Task: estimate the r2SCAN meta-GGA result for ZnP (space group P-1).
Answer: average Bader volume of Zn 14.3 Å3 and average Bader volume of P 22.2 Å3

Q: What does r2SCAN meta-GGA give for CaLaIn2 (space group I4/mmm)?
A: The maximum ρλ over the transport axes is 41.5 ×10⁻¹⁶ Ω m².

Task: estimate the r²SCAN+U result for U2I6Br (space group P1).
Answer: electron effective mass at 8° from the normal to the ab plane 1.9 m_e, electron effective mass me* (6° off the b-axis) 5.8 m_e and me* (5° from [100]) 7.5 m_e

Task: estimate the r2SCAN meta-GGA result for Al₂VS₄ (space group C2/m).
Answer: single-crystal elastic constant C46 -13.7 GPa

Task: estimate the r²SCAN+U result for CuAl2O4 (space group I41/amd).
Answer: Vzz at the Cu nucleus -25.6 ×10²¹ V/m², electric field gradient asymmetry η at the copper nucleus 0.00, Cu NQCC (absolute value) 136 MHz, position of the highest-frequency peak in the copper NQR spectrum 68.2 MHz, Vzz at the Al nucleus 0.91 ×10²¹ V/m² and electric field gradient asymmetry η at the aluminum nucleus 0.98

Task: estimate the r2SCAN meta-GGA result for Zn₂Sn₃O₈ (space group P6₃mc).
Answer: effective mass of electrons 0.25 m_e

Task: estimate the r²SCAN+rVV10 result for Hg3SnTe2Cl6 (space group C2/m).
Answer: average Bader charge of Hg 0.38 e, average Bader charge of Sn 2.13 e, average Bader charge of Te 0.18 e and average Bader charge of Cl -0.61 e

Task: estimate the r²SCAN+U result for Ba₃V(BO₃)₃ (space group R3̄).
Answer: density of states effective mass for electrons 8.2 m_e, NC (300 K) 5.9e+20 cm^-3, gap to the next-higher conduction band in the same spin channel 0.09 eV, energy of the opposite-spin conduction band minimum above the CBM 1.26 eV, mh* 45 m_e and hole DOS mass mdh 16 m_e

Q: What does r2SCAN meta-GGA give for ScPt₃Ga₂ (space group P6₃/mmc)?
A: The DOS at the Fermi level is 0.29 per eV per atom.

Q: What does r2SCAN meta-GGA give for PbMgCd₂F₈ (space group P2/m)?
A: The Vzz at the Cd nucleus is 5.75 ×10²¹ V/m² and the electric field gradient asymmetry η at the cadmium nucleus is 0.32.

Q: What does r2SCAN meta-GGA give for A15 Ta₃Ge?
A: The intraband plasma frequency is 4.22 eV, the vF,rms is 2.97 ×10⁵ m/s and the product of resistivity and mean free path is 9.58 ×10⁻¹⁶ Ω m².

Q: What does r²SCAN+rVV10 give for C₂₈H₁₈Eu₂N₄O₁₆S₂ (space group P1̄)?
A: The single-crystal elastic constant C24 is -8.2 GPa, the single-crystal elastic constant C25 is 4.8 GPa, the single-crystal elastic constant C26 is -12.5 GPa, the single-crystal elastic constant C34 is -3.7 GPa, the single-crystal elastic constant C35 is -6.6 GPa and the single-crystal elastic constant C36 is 2.4 GPa.

Q: What does HSE06 hybrid DFT give for Ba₂SrSb₂ (space group P2₁/c)?
A: The calculated electronic band gap is 1.79 eV.

Task: estimate the r2SCAN meta-GGA result for ScPd2Cd (space group Fm-3m).
Answer: shortest Pd–Cd distance 2.82 angstrom and shortest Sc–Pd distance 2.82 angstrom

Task: estimate the HSE06 hybrid DFT result for Sm₃NS₃ (space group Pnma) (remark: 4f levels left out).
Answer: calculated electronic band gap 2.09 eV

Q: What does r2SCAN meta-GGA give for ZrTaC2 (space group R-3m)?
A: The absorptive part of the interband relative permittivity at 3 eV is 10 and the absorptive part of the interband relative permittivity at 5 eV is 15.